Calculated properties

When Sn5Si7 (space group P3m1, no. 156) ((10-10) biaxial strain, ε = -0.8%) is calculated with PET-OMAD-S (machine-learned potential), the volume is 25.3 Å³ per atom.